| compound | symmetry | case | method | computed smallest direct gap [eV] |
|---|---|---|---|---|
| AsI₃ | - | free-standing 2D crystal, in-plane εxx = εyy = +2% | PBE+D3(BJ) | 2.347 |
| tetragonal CdSnO₂ | P4mm | under 4.5 GPa | PBE+D3(BJ)+SOC | 0.969 |